Simulation summary

Within r2SCAN ΔSCF on r2SCAN+rVV10 geometries, an N atom (in C11H24N3Zr; bonded to 2 C and Zr; accepting an H bond from O; one of 2 alike) of reacted ZrCp(NMe2)3 (turned into C11H24N3Zr (with H from the slab, on O)) on α-cristobalite SiO2(101) surface with 4.9 single silanol groups per nm² (coverage 0.61 per nm²) (remark: not checked against measurements; other products may be lower) is found to have a shift in N 1s binding energy from that of N bonded to 2 C and Zr in tris(dimethylamido)cyclopentadienylzirconium vapour of 0.18 eV, an initial-state part of the N 1s shift (relative to N bonded to 2 C and Zr in gaseous ZrCp(NMe2)3) of 0.73 eV and a final-state (screening) part of the N 1s shift (relative to N bonded to 2 C and Zr in gaseous ZrCp(NMe2)3) of -0.55 eV. An N atom (bonded to 3 H, and to Si of the surface; donating an H bond to N) of intact adsorbed NH3 on a-Si3N4 with 4.3 NH2/nm² and 4.3 NH/nm² (coverage 0.86 per nm²) was studied in HSE06 ΔSCF on r2SCAN+rVV10 geometries (remark: not checked against measurements; one small patch, and a learned potential made the glass; the surface is metastable, as it has a lower form), where its N 1s BE shift from N with 3 bonded H neighbors in NH3 vapor equals -0.85 eV. Within HSE06 ΔSCF on r2SCAN+rVV10 geometries, an N atom (bonded to 2 C and Hf; accepting an H bond from O) of intact adsorbed HfCp(NMe2)3 on amorphous HfO2 with a surface OH density of 6.7 nm⁻² (coverage 0.84 per nm²) (remark: not checked against measurements; one small patch, and a learned potential made the glass; at best metastable, as a reacted form is lower; a bond of the surface opens) is found to have a N 1s binding energy shift vs. N bound to 2 C and Hf in HfCp(NMe2)3 vapor of -0.06 eV.